DFT results

With PBEsol + Boltzmann transport with a constant mean free path, we obtain for HfRhSn in P-62m (r2SCAN structure) (remark: not checked against measurements) a transverse orbital magnetoresistance ratio averaged over three axes for field times mean free path of 100 T nm of 1.2 %, a transverse orbital magnetoresistance ratio averaged over three axes for field times mean free path of 1000 T nm of 62 %, an orbital Δρ/ρ (B ∥ I, three-axis average, Bℓ = 100 T nm) of 0.83 % and an orbital Δρ/ρ (B ∥ I, three-axis average, Bℓ = 1000 T nm) of 34 %.
With r2SCAN + Boltzmann transport with a constant mean free path, we obtain for Ti$_5$Ge$_3$ in #193 (geometry optimized at the r²SCAN level) (remark: not checked against measurements) a transverse orbital magnetoresistance ratio averaged over three axes for field times mean free path of 100 T nm of 1.3 %, a transverse orbital magnetoresistance ratio averaged over three axes for field times mean free path of 1000 T nm of 35 %, an orbital Δρ/ρ (B ∥ I, three-axis average, Bℓ = 100 T nm) of 0.43 % and an orbital Δρ/ρ (B ∥ I, three-axis average, Bℓ = 1000 T nm) of 10 %.
With r2SCAN + Boltzmann transport with a constant mean free path, we obtain for Nb2Te3 in C2/m (r2SCAN structure, axes b < c < a) (remark: not checked against measurements; without dispersion, so weakly bound layers or chains may lie too far apart) a transverse orbital magnetoresistance ratio averaged over three axes for field times mean free path of 100 T nm of 3.9 %, a transverse orbital magnetoresistance ratio averaged over three axes for field times mean free path of 1000 T nm of 92 %, an orbital Δρ/ρ (B ∥ I, three-axis average, Bℓ = 100 T nm) of 2.4 % and an orbital Δρ/ρ (B ∥ I, three-axis average, Bℓ = 1000 T nm) of 41 %.
Calculations on B2 ScCd (geometry optimized at the r²SCAN level) with PBEsol + Boltzmann transport with a constant mean free path (remark: not checked against measurements) yield a transverse orbital magnetoresistance ratio averaged over three axes for field times mean free path of 100 T nm of 1.1 %, a transverse orbital magnetoresistance ratio averaged over three axes for field times mean free path of 1000 T nm of 22 %, an orbital Δρ/ρ (B ∥ I, three-axis average, Bℓ = 100 T nm) of 0.24 % and an orbital Δρ/ρ (B ∥ I, three-axis average, Bℓ = 1000 T nm) of 4.5 %.